Calculated properties

formula; symmetry; system; functional; remark; result
ZrN (zirconium mononitride); P63/mmc; (10-10)-oriented surface, 11.0 Å film; DFT-PBEsol; -; density of states within about 0.2 eV of the Fermi level 0.385 states/eV per atom
rutile vanadium dioxide; -; -; vdW-DF-cx; -; "density of states within about 0.2 eV of the Fermi level 0.509 states/eV per atom; spin polarisation near the Fermi level 93.49 %; largest spin moment on one atom 1.022 μB"
NaBi; -; (110) film, about 12 Å thick ({100} on the underlying cubic axes), with Cd for the outermost Na; DFT-r2SCAN; doubtful; density of states within about 0.2 eV of the Fermi level 0.300 states/eV per atom
lacunar spinel V4GaS8 (001); F-43m; 14.4 Å film; WC; -; "density of states within about 0.2 eV of the Fermi level 0.562 states/eV per atom; spin polarisation near the Fermi level 11.41 %; largest spin moment on one atom 0.943 μB"
TiMoAlC (11-20); P-3m1; 7.6 Å film; DFT-r2SCAN; -; density of states within about 0.2 eV of the Fermi level 0.619 states/eV per atom
gamma-TiCu (100); P4/nmm; 9.4 Å film; DFT-PBE; -; density of states within about 0.2 eV of the Fermi level 0.873 states/eV per atom
OsCoSb4 (110); P2/m; 8.5 Å film; DFT-PBE; -; density of states within about 0.2 eV of the Fermi level 0.653 states/eV per atom
Ru2NiCu (11-20); R-3m; 6.5 Å film; DFT-PBEsol; -; density of states within about 0.2 eV of the Fermi level 1.299 states/eV per atom
TiH2; -; (111) film, about 10 Å thick, with Br for the outermost H; WC; -; density of states within about 0.2 eV of the Fermi level 0.485 states/eV per atom
PtNiZn2; Pmmm; (110) surface, 6.4 Å film; DFT-PBEsol; -; density of states within about 0.2 eV of the Fermi level 0.508 states/eV per atom
NbC; -; (110) film, about 13 Å thick; RPBE; -; density of states within about 0.2 eV of the Fermi level 0.442 states/eV per atom
PtCu6; C2/m; -; DFT-PBEsol; -; density of states within about 0.2 eV of the Fermi level 0.331 states/eV per atom
FeRu3 (0001); P63/mmc; 10.4 Å film; DFT (LDA); doubtful; density of states within about 0.2 eV of the Fermi level 1.318 states/eV per atom
NbWMoC3 (010); Amm2; 5.9 Å film; DFT-PBE; -; density of states within about 0.2 eV of the Fermi level 0.587 states/eV per atom
TiC (titanium monocarbide); -; (001) film, about 9 Å thick, with Hf for the outermost Ti; DFT-PBE; -; density of states within about 0.2 eV of the Fermi level 0.189 states/eV per atom
Fe2CoNi; P4/mmm; (110) surface, 6.0 Å film; DFT (LDA); -; "density of states within about 0.2 eV of the Fermi level 1.040 states/eV per atom; spin polarisation near the Fermi level -66.34 %; largest spin moment on one atom 2.701 μB"